{"formula": "a-InGaZnO (In:Ga:Zn = 2:1:1)", "case": "O atom (bonded to 1 In, 1 Ga and 1 Zn; to 2 In, 1 Ga and 1 Zn without the defect; 3.01 Å from the defect) at an O vacancy (charge +2; the missing O was bonded to 2 In and 1 Ga; nearest metals In at 2.2 Å, Ga at 2.7 Å, Zn at 2.7 Å, In at 2.7 Å and Zn at 3.0 Å)", "xc": "HSE06 on r2SCAN geometries", "remark": "such values missed their lab check; a learned potential made the glass; the sign means little, as η is near 1", "¹⁷O quadrupole coupling constant (C_Q) [MHz]": -4.06}
{"formula": "a-InGaZnO (In:Ga:Zn = 10:1:1)", "case": "O atom (neighbours In at 2.10 Å (which has 5 O), In at 2.10 Å (5 O), In at 2.19 Å (6 O)), quenched structure 2, no defects, broadening of 1 eV, energy axis shifted so the ZnO peak matches experiment", "xc": "r2SCAN with half a core hole", "remark": "such values missed their lab check; a learned potential made the glass", "O K-edge XANES onset energy at σ = 0.25 Mb [eV]": 530.87, "center of gravity of the O K-edge absorption from 528 to 548 eV [eV]": 538.11, "location of the 1st of 4 maxima in the O K-edge absorption cross-section [eV]": 533.5, "O K-edge NEXAFS peak energy (2nd peak out of 4) [eV]": 535.7, "energy position of peak 3 of 4 in the O K-edge absorption spectrum [eV]": 537.7, "location of the 4th of 4 maxima in the O K-edge absorption cross-section [eV]": 544.3}
{"formula": "Ga3 Ni2", "sg": "P3̄m1", "case": "single-crystalline, specularity parameter p = 0, average over crystal orientations", "xc": "RPBE + a Boltzmann size-effect model", "remark": "not checked against measurements; its bulk resistivity comes from a calculation that missed its lab check", "square-wire resistivity at 295 K and 5 nm linewidth [μΩ cm]": 38.6, "square-wire resistivity at 295 K and 10 nm linewidth [μΩ cm]": 23.9, "square-wire resistivity at 295 K and 20 nm linewidth [μΩ cm]": 16.4, "square-wire resistivity at 295 K and 50 nm linewidth [μΩ cm]": 12.0}
{"formula": "a-InGaZnO (In:Ga:Zn = 1:4:1)", "case": "O atom (bonded to 1 In and 2 Ga; to 1 In and 3 Ga without the defect; 3.74 Å from the defect) at interstitial H (charge -1; as a hydroxyl; nearest metals Ga at 2.4 Å, Ga at 2.4 Å, Ga at 2.4 Å, Ga at 2.5 Å and Ga at 2.8 Å)", "xc": "HSE06 on r2SCAN geometries", "remark": "such values missed their lab check; a learned potential made the glass; it may ionize in a larger cell; metals trap two of the electrons, and in HSE06 such forms are almost never as stable as charge +1", "¹⁷O quadrupole coupling constant (C_Q) [MHz]": 4.43}